First-principles data

Q: What does hybrid DFT (HSE06) give for ordered Ba0.5Ca0.5O2 [C2/m, #12]?
A: The computed E_gap is 4.1 eV.

Q: What does r2SCAN+rVV10 give for a neutral O vacancy in LiY2FeO6 [P21/c]?
A: The change in net magnetic moment per vacancy is 1.25 μB.

Task: estimate the hybrid DFT (HSE06) result for GeSi4H2 [Cmcm, #63].
Answer: computed E_gap 1.5 eV

Q: What does r2SCAN+rVV10 give for CaCuSbS3 [Pmn21]?
A: The shear modulus is 16 GPa and the modulus of elasticity in tension is 41 GPa.

Q: What does DFT (r2SCAN) give for wurtzite BeO [P6_3mc, #186]?
A: The formation energy per atom is -3.0 eV/atom.
Experiment gives it a formation enthalpy of -145.7 kcal/mol (bromellite).

Task: estimate the DFT (r2SCAN) result for PbPa2O6 [Immm].
Answer: high-frequency dielectric constant ε_∞ (r2SCAN) 6.17

Q: What does r2SCAN+rVV10 give for LiAlS2 [P-4m2, #115]?
A: The formation energy per atom is -1.4 eV/atom.

Q: What does r2SCAN+rVV10 give for a Hg10GeTcSe4S8(0 0 1) slab [P1, #1] (remark: perhaps lowered by a distortion)?
A: The surface formation energy is 0.3 J m-2.

Q: What does r2SCAN, for its lowest face give for KCoO2 [P4/nmm, #129]?
A: The surface energy γ is 0.22 J m-2 and the surface ionization energy is 2.92 eV.

Task: estimate the r2SCAN+rVV10 result for a neutral vacant selenium site in Ba6Al2Se9 [I4/m, #87].
Answer: change in net magnetic moment per vacancy 0.00 μB

Q: What does DFT (r2SCAN) give for ordered Mg0.3Zn0.7F2 [P2/m, #10]?
A: The volumetric mass density is 4.45 g cm⁻³, the formation energy ΔE_cp relative to the most competing phases is 1 meV per atom and the atomization energy per atom is 4.06 eV/atom.

Q: What does r2SCAN+rVV10 give for tetragonal YC2?
A: The shear modulus is 48 GPa and the modulus of elasticity in tension is 128 GPa.

Task: estimate the r2SCAN+rVV10 result for Th3Sc3Zr4Pt7Au3Pb7Sn3 [R3m, #160].
Answer: mean atomic volume 24 Å^3/atom

Q: What does DFT (r2SCAN) give for LaCo2Al9 [P6/mmm, #191]?
A: The mean atomic volume is 18 Å^3/atom.

Q: What does DFT (r2SCAN) give for Fe4CoP4 [Cm, #8]?
A: The mean atomic volume is 13 Å^3/atom.

Task: estimate the DFT (r2SCAN) result for a Ni7Pd(1 0 0) slab [Fm-3m, #225].
Answer: surface formation energy 2.3 J m-2